DFT results

Within PBE0, the complex formed by the O vacancy and Sn replacing In (V_{O}–Sn_{In}) in bixbyite indium oxide is found to have a binding energy (positive if they attract) (Sn_In(+1) + v_O(+2) → Sn_In–v_O(+3)) of -0.94 eV.
The complex formed by N replacing O and Ca replacing Al (N_{O}–Ca_{Al}) in alpha-alumina (R-3c) was studied in HSE06, where its binding energy (positive if they attract) (Ca_Al(-1) + N_O(+1) → Ca_Al–N_O(0)) equals 1.17 eV, its binding energy (positive if they attract) (Ca_Al(-1) + N_O(0) → Ca_Al–N_O(-1)) equals 0.15 eV and its binding energy (positive if they attract) (Ca_Al(-1) + N_O(-1) → Ca_Al–N_O(-2)) equals -1.08 eV.